Calculated properties

formula, space group, system, functional, "bond distance r_Al–O (bond with the largest elongation, ε_tensile = 12.5%) [Å]", "bond distance r_Al–O (bond with the largest elongation, ε_tensile = 13.9%) [Å]", "bond distance r_Al–O (bond with the largest elongation, ε_tensile = 15%) [Å]", "bond distance r_Al–O (bond with the largest elongation, ε_tensile = 16.2%) [Å]", "bond distance r_Al–O (bond with the largest elongation, ε_tensile = 17.5%) [Å]"
Al2O3, R-3c, "corundum-type structure, in tension along [10-11], other stresses relaxed", DFT-r2SCAN, 2.312, 2.388, 2.449, 2.522, 2.597